Simulation summary

Crystal, Case, Functional, Remark, ¹¹⁵In NMR quadrupolar coupling parameter C_Q [MHz]
a-InGaZnO (In:Ga:Zn = 5:1:3), "In atom (bonded to 5 O and 1 H; to 6 O without the defect; 1.89 Å from the defect) at interstitial H (charge -1; as H on metal; nearest metals Zn at 1.7 Å, In at 1.9 Å, Zn at 2.5 Å, Ga at 2.9 Å and In at 3.2 Å)", LAK on r²SCAN geometries, "such values missed their lab check, which had only other elements; a learned potential made the glass; usually not the lowest form at this charge", -204